First-principles data

formula	symmetry	theory	result
Ac2MgCoO6	Fm-3m	DFT-HSE06	maximum magnitude of the atomic-sphere moment μ(Co) 0.99 Bohr magnetons
ordered Ba0.75Sr0.25Mg2	R3m	DFT-r2SCAN	Mg–Mg nearest-neighbor distance 3.26 angstrom; nearest-neighbour Ba–Mg distance 3.82 angstrom; nearest-neighbour Sr–Mg distance 3.83 angstrom
YAgMo2O8	C2/m	DFT-r2SCAN	11 component of the elastic stiffness tensor in Voigt notation 162 GPa; 12 component of the elastic stiffness tensor in Voigt notation 72.6 GPa; 13 component of the elastic stiffness tensor in Voigt notation 82.9 GPa; 22 component of the elastic stiffness tensor in Voigt notation 168 GPa; 23 component of the elastic stiffness tensor in Voigt notation 86.8 GPa; 33 component of the elastic stiffness tensor in Voigt notation 178 GPa
KN5	Pnma	DFT-r2SCAN	per-atom electron population of the occupied K(3p) states 6.0; potassium 3p band centre (filled states only, valence band top at zero) -10.42 eV; per-atom electron population of the occupied N(2p) states 3.3; nitrogen 2p band centre (filled states only, valence band top at zero) -2.79 eV
Pd5Si3	C2/c	DFT-r2SCAN	L* 78; a* 1; b* value 6; chroma C* 6
Na2Mg3(SO4)3(OH)2·4H2O	Cmc21	DFT-r2SCAN	conduction-band effective mass 0.55 m₀
Tl2NbI4Br2	C2/m	r2SCAN+rVV10	conduction-band effective mass 1.50 m₀
CsKSn2Bi2	P3m1	r2SCAN+rVV10	effective mass of electrons in the (001) plane 0.24 m₀; effective mass of electrons along the crystallographic c axis 0.16 m₀